DFT results

Cl5Cs2In [I4mm, #107] was studied in HSE06, where its theoretical max. energy gap near E_F equals 4.965 eV and its theoretical ε(lowest unoccupied) − ε(highest occupied) equals 4.965 eV.